Computed values

crystal & case & theory & remark & result \\
\hline
clean Mo(110) & reaction [C4H7O]* + MoOCl4 → Cl* + [C4H7O]MoOCl3* at a full inhibitor layer of butanal (bound by butanal → C4H7O* + ½ H2; 5.9 per nm²), 1.54 nm² supercell, gas pressure 10 Pa & transition-state theory on r²SCAN+rVV10 & not checked against measurements; each molecule is taken to wait as the bound ion; no saddle was found; the adsorbed precursor is ionized, so this holds only at about one per cell; the product can fall back, so it assumes a further step that takes 1 s; the products lie above the transition state; with estimated vibrations & log10 of the net rate per site in s⁻¹, ignoring competing reactions (250 °C) -20.4; log10 of the net rate per site in s⁻¹, ignoring competing reactions (400 °C) -16.1; log10 of the net rate per site in s⁻¹, ignoring competing reactions (550 °C) -14.0 \\
C$_{2}$H$_{5}$(a) → CH$_{3}$(a) + CH$_{2}$(a), NiSi(111), Ni/Si termination & - & r²SCAN+rVV10//rev-vdW-DF2 & not checked against measurements & reaction energy (each species adsorbed separately) -0.50 eV \\
O-deficient, La-doped monoclinic ZrO$_{2}$ (P21/c), 6.25% of cation sites holding La and 1.56% of O sites empty for charge neutrality & in-plane cell vectors of the polar phase's (001) plane scaled by +2% biaxial strain, own orientation of lowest energy, one special quasi-random Zr$_{30}$La$_{2}$O$_{63}$ cell & r²SCAN+rVV10 & - & mean Bader charge of La 2.14 e; mean Bader charge of Zr 2.68 e; mean Bader charge of O -1.34 e \\
wurtzite AlN alloyed with Zn and Ge at 8.33% and 8.33% of the cation sites, respectively & single-domain, fully relaxed Al$_{40}$Zn$_{4}$Ge$_{4}$N$_{48}$ supercell, one special quasi-random structure & r2SCAN meta-GGA & not checked against measurements & elastic constant C11 388 GPa; elastic constant C12 134 GPa; elastic constant C13 102 GPa; elastic constant C33 376 GPa; elastic constant C44 113 GPa \\